Calculated properties

Crystal & Symmetry & Functional & Remark & Energy of mixing from Pd2AuSn4 and Ag2AuSn4 in the R-3m structure [meV/atom] \\
\hline
Ag1 Au1 Pd1 Sn4 & P2/m, #10 & LDA & doubtful: it includes the strain energy of another functional's geometry & 2.327 \\